We ran PBEsol on a (0001) film of Ga2Mg (thickness ≈ 10 Å, In substituted for the outermost Ga) and found that its mean distance to the nearest neighbour is 2.767 Å, its height between the outermost atoms is 10.42 Å and its distance from a replaced site to the nearest atom of the rest of the film is 3.075 Å. We ran PBEsol on Pd2RhFe3 (100) (Cmmm, no. 65) (film thickness 5.7 Å) and found that its mean distance to the nearest neighbour is 2.578 Å, its distance between the film's outermost nuclei is 3.847 Å and its shortest distance between two atoms is 2.509 Å. When BeRb4P2 (11-20) (R-3m, no. 166) (film thickness 11.5 Å) is calculated with HSE06, the mean distance to the nearest neighbour is 2.739 Å, the distance between the film's outermost nuclei is 9.065 Å and the shortest distance between two atoms is 1.990 Å. We ran r2SCAN on the (100) surface of MgInAl (P4/nmm) (7.7 Å film) and found that its mean distance to the nearest neighbour is 2.907 Å, its distance between the film's outermost nuclei is 6.257 Å and its shortest distance between two atoms is 2.711 Å. When NbTi2Ge6 (001) (C222, no. 21) (film thickness 6.7 Å) is calculated with r2SCAN, the mean distance to the nearest neighbour is 2.663 Å, the distance between the film's outermost nuclei is 4.738 Å and the shortest distance between two atoms is 2.594 Å. We ran r2SCAN on Al6Cu2AgNi (010) (Cm, no. 8) (film thickness 6.2 Å) and found that its mean distance to the nearest neighbour is 2.452 Å, its distance between the film's outermost nuclei is 4.350 Å and its shortest distance between two atoms is 2.346 Å. We ran r2SCAN on InPt2Sr2 (010) (C2/c, no. 15) (film thickness 11.9 Å) and found that its mean distance to the nearest neighbour is 2.813 Å, its distance between the film's outermost nuclei is 10.71 Å and its shortest distance between two atoms is 2.637 Å. When a (100) film of AlAu2Ca2 (approximately 15 Å thick, indexed in the ordered unit cell, with Hg on the outermost Au sites) is calculated with PBEsol, the mean distance to the nearest neighbour is 2.813 Å, the height between the outermost atoms is 12.83 Å and the distance from a replaced site to the nearest atom of the rest of the film is 2.756 Å. When Zn5Au2Ir (100) (I4/mmm, no. 139) (film thickness 4.0 Å) is calculated with r2SCAN, the mean distance to the nearest neighbour is 2.572 Å and the shortest distance between two atoms is 2.450 Å. We ran PBEsol on a (001) film of Cu3NiPt2 (approximately 11 Å thick, indexed in the ordered unit cell, with Fe on the outermost Cu sites) and found that its mean distance to the nearest neighbour is 2.545 Å, its height between the outermost atoms is 9.092 Å and its distance from a replaced site to the nearest atom of the rest of the film is 2.529 Å. We ran r2SCAN on Bi2Sr3O (110) (Cmcm, no. 63) (film thickness 11.3 Å) and found that its mean distance to the nearest neighbour is 2.636 Å, its distance between the film's outermost nuclei is 10.29 Å and its shortest distance between two atoms is 2.193 Å. When GaPt2Zr2 (010) (C2/c, no. 15) (film thickness 8.4 Å) is calculated with r2SCAN, the mean distance to the nearest neighbour is 2.625 Å, the distance between the film's outermost nuclei is 6.717 Å and the shortest distance between two atoms is 2.536 Å. We ran r2SCAN on In3As2Sb (110) (Cmc21, no. 36) (film thickness 4.3 Å) and found that its mean distance to the nearest neighbour is 2.624 Å, its distance between the film's outermost nuclei is 3.863 Å and its shortest distance between two atoms is 2.587 Å. When AlInAsSb (100) (Pmn21, no. 31) (film thickness 19.5 Å) is calculated with HSE06, the mean distance to the nearest neighbour is 2.545 Å, the distance between the film's outermost nuclei is 17.88 Å and the shortest distance between two atoms is 2.399 Å. When a (0001) film of Mo2Ta5 (slab thickness ca. 13 Å, Miller indices {111} in the underlying cubic lattice, W substitution at the outermost Ta positions) is calculated with PBEsol, the mean distance to the nearest neighbour is 2.643 Å, the height between the outermost atoms is 11.35 Å and the distance from a replaced site to the nearest atom of the rest of the film is 2.478 Å. We ran r2SCAN on Co4Ir (100) (I4/m, no. 87) (film thickness 8.4 Å) and found that its mean distance to the nearest neighbour is 2.441 Å, its distance between the film's outermost nuclei is 7.561 Å and its shortest distance between two atoms is 2.346 Å. We ran PBEsol on the (100) surface of Ta3NbN4 (Imm2) (5.9 Å film) and found that its mean distance to the nearest neighbour is 2.100 Å, its distance between the film's outermost nuclei is 4.222 Å and its shortest distance between two atoms is 2.037 Å. We ran r2SCAN on HgNa2F4 (010) (C2/m, no. 12) (film thickness 6.8 Å) and found that its mean distance to the nearest neighbour is 2.141 Å, its distance between the film's outermost nuclei is 5.354 Å and its shortest distance between two atoms is 2.061 Å. We ran HSE06 on ordered In0.2Ga0.8P (11-20) (R3m, no. 160) (film thickness 7.8 Å) and found that its mean distance to the nearest neighbour is 2.356 Å, its distance between the film's outermost nuclei is 6.813 Å and its shortest distance between two atoms is 2.322 Å. When the (10-10) surface of SrCa2MgAu4 (R-3m) (5.7 Å film) is calculated with r2SCAN, the mean distance to the nearest neighbour is 2.890 Å, the distance between the film's outermost nuclei is 5.599 Å and the shortest distance between two atoms is 2.687 Å. When Ga3Zr5 (101) (I4/mcm, no. 140) (film thickness 9.5 Å) is calculated with r2SCAN, the mean distance to the nearest neighbour is 2.794 Å, the distance between the film's outermost nuclei is 8.253 Å and the shortest distance between two atoms is 2.701 Å. When Al3Pd (100) (Pnma, no. 62) (film thickness 10.1 Å) is calculated with r2SCAN, the mean distance to the nearest neighbour is 2.507 Å, the distance between the film's outermost nuclei is 8.404 Å and the shortest distance between two atoms is 2.471 Å. We ran r2SCAN on InTi3 (111) (Pm-3m, no. 221) (film thickness 11.9 Å) and found that its mean distance to the nearest neighbour is 2.861 Å, its distance between the film's outermost nuclei is 9.965 Å and its shortest distance between two atoms is 2.821 Å. When NiPd2Sb6 (10-10) (P-31m, no. 162) (film thickness 17.2 Å) is calculated with r2SCAN, the mean distance to the nearest neighbour is 2.602 Å, the distance between the film's outermost nuclei is 15.12 Å and the shortest distance between two atoms is 2.572 Å. When VTiGe (001) (I4/mmm, no. 139) (film thickness 13.8 Å) is calculated with r2SCAN, the mean distance to the nearest neighbour is 2.559 Å, the distance between the film's outermost nuclei is 11.24 Å and the shortest distance between two atoms is 2.541 Å. We ran r2SCAN on ordered Hf0.2Zr0.8Zn (110) (P4/mmm, no. 123) (film thickness 4.6 Å) and found that its mean distance to the nearest neighbour is 2.837 Å, its distance between the film's outermost nuclei is 2.609 Å and its shortest distance between two atoms is 2.802 Å. When a (10-10) film of Y3Pt2AuZn3 (about 13 Å thick, with La for the outermost Y) is calculated with PBEsol, the mean distance to the nearest neighbour is 2.731 Å, the height between the outermost atoms is 11.51 Å and the distance from a replaced site to the nearest atom of the rest of the film is 2.855 Å. When Pt2CoFe (100) (I4/mmm, no. 139) (film thickness 9.4 Å) is calculated with PBEsol, the mean distance to the nearest neighbour is 2.581 Å, the distance between the film's outermost nuclei is 7.491 Å and the shortest distance between two atoms is 2.522 Å. We ran r2SCAN on Mo2AsS2 (010) (P21/m, no. 11) (film thickness 9.5 Å) and found that its mean distance to the nearest neighbour is 2.365 Å, its distance between the film's outermost nuclei is 9.005 Å and its shortest distance between two atoms is 2.259 Å. When the (101) surface of Ti3MoCo2 (P4/mmm) (5.7 Å film) is calculated with r2SCAN, the mean distance to the nearest neighbour is 2.437 Å, the distance between the film's outermost nuclei is 4.516 Å and the shortest distance between two atoms is 2.368 Å. We ran r2SCAN on CuSc3Mg3Ge2 (10-10) (P-62m, no. 189) (film thickness 6.0 Å) and found that its mean distance to the nearest neighbour is 2.680 Å, its distance between the film's outermost nuclei is 4.676 Å and its shortest distance between two atoms is 2.605 Å. We ran r2SCAN on AlPdSrBa (11-20) (R3m, no. 160) (film thickness 6.6 Å) and found that its mean distance to the nearest neighbour is 2.865 Å, its distance between the film's outermost nuclei is 4.878 Å and its shortest distance between two atoms is 2.407 Å.